[PET-OMAD-S+D3(BJ) (machine-learned potential)] chalcopyrite CuGaSe2 [I-42d], neutral Se interstitial, 32-atom cell, from the pure elements: E_f = 2.01 eV
[GGA-PBEsol] HgSeTeZn [R3m, rhombohedral], neutral antisite Se on the Hg sublattice (Se_Hg), 28-atom supercell, referenced to the pure elements (remark: doubtful): E_f = 1.13 eV
[r²SCAN] AlC2GaY6 [Fm-3m, cubic], neutral Y vacancy (V_Y), 30-atom supercell, referenced to the pure elements: E_f = 4.04 eV
[PBE+D3(BJ)] AlInO3 [P6_3/mmc, hexagonal], neutral O vacancy (V_O) (3-fold site), 30-atom supercell, referenced to the pure elements (remark: doubtful: it includes the strain energy of another functional's geometry): E_f = 6.35 eV
[GGA-PBE] Al2InO6Sc [R3, rhombohedral], neutral Al vacancy (V_Al) (site 2 of 2), 40-atom supercell, referenced to the pure elements: E_f = 11.69 eV
[revTPSS] B4ReRu [P-6m2, hexagonal], neutral B vacancy (V_B) (site 2 of 2), 24-atom supercell, referenced to the pure elements (remark: doubtful: it includes the strain energy of another functional's geometry): E_f = 2.83 eV
[PET-OMat-S (machine-learned potential)] CN3Nb4 [Fmm2, orthorhombic], neutral N vacancy (V_N) (site 2 of 2), 24-atom supercell, referenced to the pure elements: E_f = 3.95 eV
[GGA-PBEsol] BBi2Ga [P3m1, trigonal], neutral Ga vacancy (V_Ga), 36-atom supercell, referenced to the pure elements (remark: doubtful: it includes the strain energy of another functional's geometry): E_f = -0.40 eV
[GGA-PBE] TiP-type AsZr, neutral interstitial H atom (H_i), 32-atom supercell, Zr-rich conditions: E_f = 0.71 eV
[revPBE+D3(BJ)] CGeSi2 [P-4m2, tetragonal], neutral antisite Si on the C sublattice (Si_C), 32-atom supercell, referenced to the pure elements (remark: doubtful: it includes the strain energy of another functional's geometry): E_f = -0.74 eV
[LDA] CrF3 [R-3c, rhombohedral], neutral Cr interstitial (Cr_i), 32-atom supercell, F-rich conditions (remark: doubtful: it includes the strain energy of another functional's geometry): E_f = 14.14 eV
[PET-MAD-S 1.6 (machine-learned potential)] AlAs2Ga3N2 [Cmm2, orthorhombic], neutral Al vacancy (V_Al), 32-atom supercell, referenced to the pure elements: E_f = 2.71 eV
[MACE-MPA-0 (machine-learned potential)] Ti [Fm-3m], neutral N interstitial, 27-atom cell, from the pure elements: E_f = -4.10 eV
[LDA] Al7Ni [C2/m, monoclinic], neutral interstitial H atom (H_i), 32-atom supercell, referenced to the pure elements (remark: doubtful: it includes the strain energy of another functional's geometry): E_f = 0.18 eV
[GGA-PBEsol] AlAsGa3Sb3 [R3m, rhombohedral], neutral Ga vacancy (V_Ga) (site 2 of 3), 32-atom supercell, -1.5% in-plane biaxial strain, (0001)-oriented in the ordered crystal's frame, pure-element reservoirs (remark: doubtful): E_f = 1.35 eV
[GGA-PBEsol] MgZn2O3 [P3m1], neutral H interstitial, 36-atom cell, from the pure elements (remark: doubtful: it includes the strain energy of another functional's geometry): E_f = 0.88 eV
[GGA-PBEsol] O4RuW [P-42_1m, tetragonal], neutral O vacancy (V_O) (next to 2 Ru and 1 W), 24-atom supercell, referenced to the pure elements: E_f = 4.20 eV
[GGA-PBEsol] monoclinic Cr5Te8, neutral Te vacancy (V_Te) (site 1 of 3), 26-atom supercell, Te-rich conditions: E_f = 2.15 eV
[r²SCAN] Mo4SSeTe6, neutral Te vacancy (V_Te) (site 3 of 6) in a sheet, 24-atom supercell, referenced to the pure elements (remark: doubtful: it includes the strain energy of another functional's geometry): E_f = 1.36 eV
[SevenNet-l3i5+D3(BJ) (machine-learned potential)] wurtzite AlN, neutral interstitial O atom (O_i), 48-atom supercell, referenced to the pure elements: E_f = 1.56 eV
[r²SCAN] BAlSb2 [R3m], neutral Cu interstitial, 28-atom cell, from the pure elements: E_f = 1.57 eV
[GGA-PBEsol] Au2InSn2Sb [P-4m2], neutral Sn-on-Sb antisite, 24-atom cell, from the pure elements: E_f = -0.31 eV
[PET-MAD-S 1.6 (machine-learned potential)] Co3Ge2SiTi3 [P3, trigonal], neutral Ge vacancy (V_Ge) (next to 6 Co and 3 Ti), 27-atom supercell, referenced to the pure elements: E_f = 2.47 eV
[LDA] HfO8Zr3 [P-42m, tetragonal], neutral Zr vacancy (V_Zr) (site 1 of 2), 24-atom supercell, referenced to the pure elements (remark: doubtful: it includes the strain energy of another functional's geometry): E_f = 17.50 eV
[r²SCAN+rVV10] AsSbSe3 [Pnma, orthorhombic], neutral Se interstitial (Se_i), 40-atom supercell, referenced to the pure elements (remark: doubtful: it includes the strain energy of another functional's geometry): E_f = 0.55 eV
[GGA-PBEsol] CdTe [I-4m2], neutral Te vacancy, under +0.75% of biaxial strain in the (001) plane, 32-atom cell, Te-rich: E_f = 2.53 eV
[r²SCAN+rVV10] bilayer iridate Ir2O7Sr3 [Ccce, orthorhombic], neutral Ir vacancy (V_Ir), 48-atom supercell, referenced to the pure elements (remark: doubtful: it includes the strain energy of another functional's geometry): E_f = 2.00 eV
[r²SCAN] KLuS2 [R-3m], neutral S interstitial, 28-atom cell, from the pure elements (remark: doubtful: it includes the strain energy of another functional's geometry): E_f = 1.58 eV
[MACE-MPA-0 (machine-learned potential)] hcp Cu [P63/mmc], neutral H interstitial, 36-atom cell, from the pure elements: E_f = 0.23 eV
[LDA] Y2HfSiO7 [Cm], neutral O vacancy (site 1 of 5), 33-atom cell, from the pure elements (remark: doubtful: it includes the strain energy of another functional's geometry): E_f = 7.51 eV
[PET-OMat-S (machine-learned potential)] LaRu2Si2 [I4/mmm], neutral Ru vacancy, 25-atom cell, from the pure elements: E_f = 2.50 eV
[GGA-PBEsol] Hf2O8TaZr [Amm2, orthorhombic], neutral O vacancy (V_O) (site 6 of 6), 24-atom supercell, referenced to the pure elements: E_f = 4.85 eV